First-principles data

| compound | system | functional | remark | result |
|---|---|---|---|---|
| SiPh(OMe)3 adsorbed on amorphous SiO2 with 4.1 F per nm² | coverage 0.69 × 10¹⁴ cm⁻², molecular state | ωB97M-V//r2SCAN+rVV10 | not checked against measurements; one small patch, and a learned potential made the glass; the surface is metastable, as it has a lower form | adsorption energy (negative if bound) -0.98 eV |
| SiMe3(NMe2) adsorbed on bare anatase TiO2(101) | coverage 0.86 per nm², intact | RPA@PBEsol//r2SCAN+rVV10 | not checked against measurements | adsorption energy (negative if bound) -1.04 eV |
| Mo(NtBu)2(NMe2)2 adsorbed on β-Si3N4(0001) with 6.0 NH2 and 6.0 NH per nm² | coverage 0.67 × 10¹⁴ cm⁻², molecular state | r2SCAN+rVV10 | not checked against measurements | adsorption energy (negative if bound) -0.83 eV |
| SF6 on hydroxylated α-Al2O3(0001) with 15.3 bridging OH per nm² | coverage 0.73 × 10¹⁴ cm⁻², molecular state | r2SCAN+rVV10 | not checked against measurements | adsorption energy (negative if bound) -0.27 eV |
| Hf(NEtMe)4 adsorbed on Si(110), with one H on each top Si atom | coverage 0.60 × 10¹⁴ cm⁻², molecular state | r2SCAN+rVV10 | not checked against measurements | adsorption energy (negative if bound) -0.67 eV |
| HCHO adsorbed on bare Ge(100), with buckled dimers (p(2×2)) | coverage 0.78 per nm², intact | rev-vdW-DF2//r2SCAN+rVV10 | the same calculation in r2SCAN+rVV10 missed its lab check | adsorption energy (negative if bound) -1.04 eV |
| atomic F adsorbed on bare tetragonal SrTiO3(001), TiO2-ended | surface coverage 0.83 /nm² | HSE06-D3//r2SCAN+rVV10 | not checked against measurements; the program warned about an electronic state; a self-trapped state could be lower; the gap nearly closes, so it's sensitive to the cell and method; the real surface's reconstruction is left out | adsorption energy (negative if bound) -2.62 eV; E_ads (vs. ½ F2) -1.85 eV |
| SiMe3(OH) adsorbed on a free monolayer of MoS2 | coverage 0.72 per nm², intact | rev-vdW-DF2//r2SCAN+rVV10 | not checked against measurements | adsorption energy (negative if bound) -0.36 eV |
| Ru(PhEt)(chd) adsorbed on Ru(0001) precovered with 0.6 PhEt per nm² | 1.59 nm² cell, PhEt: ethylbenzene, chd: 1,3-cyclohexadiene | RPBE//rev-vdW-DF2 | the same calculation in rev-vdW-DF2 missed its lab check on clean surfaces | adsorption energy E_ads (negative = bound) 0.81 eV; change in adsorbate binding energy from the clean surface (positive = weakened, negative = strengthened) 0.41 eV |
| RuCp2 adsorbed on bare Si0.5Ge0.5(100), with buckled dimers (p(2×2)) | coverage 0.82 per nm², intact | RPBE-D3//r2SCAN+rVV10 | the same calculation in r2SCAN+rVV10 missed its lab check; partly dissociated, with a bond stretched by over 18%; one random arrangement of the alloy | adsorption energy (negative if bound) -1.24 eV |
| PH3 adsorbed on amorphous HfO2 with 6.7 F per nm² | coverage 0.84 per nm², intact | ωB97M-V//r2SCAN+rVV10 | not checked against measurements; one small patch, and a learned potential made the glass; the surface is metastable, as it has a lower form; a bond of the surface opens | adsorption energy (negative if bound) -0.80 eV |
| adsorbed (CH3)3CNH2 on W(110) | - | rev-vdW-DF2 | this method missed its lab check | adsorption energy E_ads (negative = bound) -1.41 eV; formation energy (gas-phase references: CH4, NH3, H2) 1.19 eV |